* interstitial O in a heterostructure of amorphous HfO2 between TiN(001) electrodes, 3.2 Å inside the electrode from interface 1, 8.6×10¹³ per cm²: hybrid DFT (HSE06) (remark: one site in one model) Bader charge of the O atom -1.20 e
* interstitial O in a stack of orthorhombic Hf0.5Zr0.5O2 between TiN(111) electrodes, 2.6 Å inside the electrode from interface 1, 6.3×10¹³ per cm²: DFT-PBEsol (remark: one site in one model; only metastable here) Bader charge of the O atom -1.15 e